r2SCAN gives MgHg₆Se₅Te₂ (space group R3m, no. 160) (-2.4% biaxial strain parallel to (0001), zero out-of-plane strain) a lowest optical phonon at the zone centre (negative if imaginary) of 10.40 cm⁻¹. EAM (force field) predicts that Ta₃Ni (space group P4/mmm, no. 123) (remark: without LO-TO splitting) has a top optical phonon of 200 cm-1. MEAM (force field) gives PtNi4 (space group I4/m) (-3% uniaxial strain along [110]) a volume of 11.6 Å³/atom. r2SCAN gives SrCaNi₂Zn (space group Imm2, no. 44) a lowest optical phonon at the zone centre (negative if imaginary) of 92.93 cm⁻¹.